We ran M06-SX on tetragonal Mg2TeSe (P4/mmm) (remark: doubtful: it includes the strain energy of another functional's geometry) and found that its mixing enthalpy with respect to Fm-3m MgSe and Fm-3m MgTe is 59.80 meV/atom.

We ran vdW-DF-cx on monoclinic Mg6Te5Se (C2/m) (remark: doubtful: it includes the strain energy of another functional's geometry) and found that its mixing enthalpy with respect to Fm-3m MgSe and Fm-3m MgTe is 13.38 meV/atom.